Bi6In5 (space group Immm, orthorhombic)
functional: r2SCAN+rVV10
resistivity–mean free path product along the worst axis: 19.3 ×10⁻¹⁶ Ω m²

CaSc2Cu4Si4 (space group Immm)
functional: DFT-r2SCAN
Ca 3d contribution to N(EF) in states per eV per Ca atom: 0.29
Sc 3d contribution to N(EF) in states per eV per Sc atom: 0.49
Cu 3d contribution to N(EF) in states per eV per Cu atom: 0.11
Si 3p contribution to N(EF) in states per eV per Si atom: 0.29